Simulation summary

(101)-oriented alpha-cristobalite SiO2 with 4.9 Q3 Si-OH surface sites per nm², band of the Si-O stretch of OH bonded to Si (mixed with the motion of the slab's own bonds; 5 modes per cell) at the reacting site after the step O-SiMe3* + Si2Cl6 → O-Si(SiCl3)Cl2* + SiMe3Cl (earlier: SiMe3(NMe2) binds at O-H and loses NMe2 as HNMe2; SiCl3 = trichlorosilyl), A_cell = 1.6 nm²
functional: r²SCAN+rVV10
remark: such values missed their lab check in r2SCAN+rVV10; the product may have lower forms
mean harmonic wavenumber weighted by IR intensity: 963 cm-1
harmonic wavenumber after deuteration (H → D): 937 cm-1